hydroxylated monoclinic HfO2(001) surface (7.6 bridging OH/nm²), surface Hf atom (bonded to 6 O, and to F of the adsorbate; 1.0 Å below the adsorbate-free surface's top heavy atom) beside reacted ClF3 (split into ClF2 (on Hf and O) and F (on Hf)), coverage 0.95 per nm² by r2SCAN ΔSCF on r2SCAN+rVV10 geometries (remark: its lab check passed, but had no case like this; its calibration, in a metal, may not carry over; other products may be lower; less sure for a transition metal in a compound) => core-level Hf 4f7/2 binding energy (from the vacuum level of the adsorbate-free surface, calibrated to one measured line) 21.25 eV